formula, case, theory, remark, relative change in lattice parameter c on relaxing the cell [%], lattice strain perpendicular to the c axis upon cell relaxation [%], dopant-induced linear strain normalized to dopant density [Å^3], theoretical ΔEg from dopant-induced strain only [eV]
"chlorine-doped TiO₂ in the anatase (I41/amd) structure (Cl on 3.12% of O sites, 1.8×10²¹ Cl atoms per cm³)", "periodic array of neutral dopants, at the undoped r2SCAN lattice, site symmetry m", r2SCAN, not checked against measurements, -0.115, 0.760, 2.56, -0.053